{"compound": "barium orthotitanate (Ba2TiO4)", "space_group": "I4/mmm, tetragonal", "method": "r²SCAN", "remark": "has imaginary modes", "most negative phonon frequency [1/cm]": -126, "maximum phonon wavenumber [1/cm]": 724, "maximum ω_LO(Γ) [1/cm]": 624}
{"compound": "Ba2PdS3", "space_group": "Immm, orthorhombic", "method": "r²SCAN+rVV10", "remark": "has imaginary modes", "most negative phonon frequency [1/cm]": -87, "maximum phonon wavenumber [1/cm]": 364}